First-principles data

Crystal & Space group & Case & experiment & Method & Remark & Result \\
\hline
YGaF₆ (yttrium gallium fluoride) & Fm3̄m, no. 225 & V_F[0] center, 32 atoms/cell & - & r2SCAN meta-GGA & - & calculated largest eigenvalue gap in the neighborhood of the Fermi level 4.259 eV; calculated energy separation between the highest filled and lowest empty states 1.348 eV \\
InGa₂AlP₄ (indium gallium aluminum phosphide) & Pmm2, no. 25 & P_In[0] center, 32-atom supercell, referenced to the pure elements & - & MACE-MPA-0 (machine-learned potential) & - & ΔEf 1.8 eV \\
Ag₃CuF₈ (silver copper fluoride) & R3̄m, no. 166 & Cu_Ag[0] center, 24 atoms/cell & - & PBE0 & - & calculated energy separation between the highest filled and lowest empty states 0.000 eV; net spin magnetization integrated over the cell 0.000 Bohr magnetons; maximum local spin moment 1.176 Bohr magnetons \\
Sc-Zr-Cu compound ScZr₃Cu₄ & P4/mmm, no. 123 & (110) face, 11.3 Å thick film & - & r2SCAN meta-GGA & - & mean nearest-neighbour (NN) spacing 2.690 angstrom; geometric slab thickness excluding atomic radii 9.525 angstrom; minimum nearest-neighbour distance 2.627 angstrom \\
Nb-Cu compound Nb₅Cu & P4/mmm, no. 123 & (110) face, 9.3 Å thick film & - & HSE06 hybrid DFT & doubtful: it includes the strain energy of another functional's geometry & γ_surf 2.3 J/m^2 \\
Ga2AlBAs4 & Cm & (010) surface, 7.7 Å film & - & r2SCAN meta-GGA & - & γ_surf 0.7 J/m^2 \\
braggite Pt₃PdS₄ & - & Bi_S center, substituted fraction x = 1/16 & - & GGA-PBEsol & - & substitution energy E_sub 2.6 eV \\
rutile germanium dioxide & P4₂/mnm, no. 136 & Be_Ge center, substituted fraction x = 1/16 & - & GGA-PBEsol & - & substitution energy E_sub 2.7 eV \\
Au & Fm-3m & (0001) surface, 9.8 Å film & Au (Fm-3m): mean surface energy = 1.39 J/m² (at the melting point) & GGA-PBEsol & - & γ_surf 1.0 J/m^2 \\
alpha-PbO2 & Pbcn & In substituting for Pb, 1 in 8 & - & SCAN+rVV10 & doubtful: it includes the strain energy of another functional's geometry & substitution energy E_sub -0.5 eV \\
Ca-Pd-Au compound CaPd₂Au₄ & I4/mmm, no. 139 & - & - & HSE06 hybrid DFT & - & heat of formation -0.4 eV atom⁻¹ \\
hexagonal lithium cadmium borate & - & Li_Cd[0] center, 36-atom supercell, referenced to the pure elements & - & MACE-MPA-0 (machine-learned potential) & - & ΔEf -0.6 eV \\